r2SCAN predicts that a Ga atom (bonded to 4 O; 3.63 Å from the defect) at an O vacancy (charge 0; the missing O was bonded to 1 Ga and 3 Zn; nearest metals Ga at 1.5 Å, Zn at 1.5 Å, Zn at 2.6 Å, Zn at 2.7 Å and Ga at 3.6 Å) in amorphous-phase InGaZnO₄ (remark: not checked against measurements; a learned potential made the glass; with the core hole its sign may differ) has an initial-state Ga 1s binding-energy shift (relative to its element's mean in the defect-free film) of 0.24 eV and an initial-state Ga 1s binding-energy shift (relative to the same atom without the defect) of 0.09 eV.
r2SCAN gives a Ga atom (bonded to 4 O; 3.04 Å from the defect) at an O vacancy holding one H (charge +1; as H on metal; the missing O was bonded to 3 Ga; nearest metals Ga at 1.8 Å, Ga at 2.0 Å, Ga at 2.9 Å, Ga at 3.0 Å and Ga at 3.4 Å) in amorphous-phase Ga₂O₃ (remark: not checked against measurements; a learned potential made the glass; without the cell's charged background, about 0.2 eV higher per unit of positive charge; with the core hole its sign may differ) an initial-state Ga 1s binding-energy shift (relative to its element's mean in the defect-free film) of 0.28 eV and an initial-state Ga 1s binding-energy shift (relative to the same atom without the defect) of 0.24 eV.
r2SCAN gives a Ga atom (bonded to 4 O; 2.77 Å from the defect) at interstitial H (charge +1; as a hydroxyl; nearest metals Ga at 2.4 Å, Ga at 2.5 Å, Ga at 2.8 Å, Ga at 2.8 Å and In at 3.2 Å) in amorphous multicomponent oxide with In, Ga and Zn cations in a mole ratio of 2:3:1 (remark: not checked against measurements; a learned potential made the glass; without the cell's charged background, about 0.2 eV higher per unit of positive charge; with the core hole its sign may differ) an initial-state Ga 1s binding-energy shift (relative to its element's mean in the defect-free film) of -0.04 eV and an initial-state Ga 1s binding-energy shift (relative to the same atom without the defect) of 0.16 eV.
r2SCAN predicts that a Ga atom (bonded to 4 O; 3.58 Å from the defect) at interstitial H (charge +1; as a hydroxyl; nearest metals Ga at 2.4 Å, Zn at 2.5 Å, Zn at 2.6 Å, Ga at 2.8 Å and Zn at 3.1 Å) in a-Ga-Zn-O (cation ratio Ga:Zn = 1:2) (remark: not checked against measurements; a learned potential made the glass; without the cell's charged background, about 0.2 eV higher per unit of positive charge; with the core hole its sign may differ) has an initial-state Ga 1s binding-energy shift (relative to its element's mean in the defect-free film) of 0.10 eV and an initial-state Ga 1s binding-energy shift (relative to the same atom without the defect) of 0.02 eV.